tetragonal Pt2MnGa [No. 123]
functional: r2SCAN
electron occupation of the 4p subshell per gallium atom: 2.4
EF-referenced center of mass of the occupied Ga 4p partial DOS: -4.85 eV

Tm3Ni6Al2 [Im-3m]
functional: r2SCAN
electron occupation of the 5d subshell per thulium atom: 2.2
EF-referenced center of mass of the occupied Tm 5d partial DOS: -2.52 eV
electron occupation of the 3d subshell per nickel atom: 8.9
EF-referenced center of mass of the occupied Ni 3d partial DOS: -2.08 eV
electron occupation of the 3p subshell per aluminum atom: 2.4
EF-referenced center of mass of the occupied Al 3p partial DOS: -3.30 eV